DFT results

With r²SCAN, we obtain for barium hexafluorostannate (R-3) an E above hull of 0.0 meV/atom, an atomisation energy per atom of 4.69 eV atom⁻¹, a D_calc of 5.25 g/cm^3 and a DFT+SOC formation energy of -3.367 eV atom⁻¹.

With r²SCAN with HSE06 band edges, we obtain for substitutional Y on the Sr site in strontium aluminum fluoride (P21/c) (reduced coordinates (0.26, 0.72, 0.54), position 4e) a ZPL energy for hole capture by the 0 charge state of 8.78 eV, a lattice relaxation energy for hole capture by the 0 charge state of 1.90 eV, an average phonon energy for hole capture in charge state 0 of 45 meV, a S (Huang–Rhys, lower bound) for h⁺ capture at q = 0 of 42.2, a classical barrier for nonradiative hole capture in charge state 0 of 6.20 eV and a peak photon energy emitted if hole capture by the 0 charge state is radiative of 6.88 eV.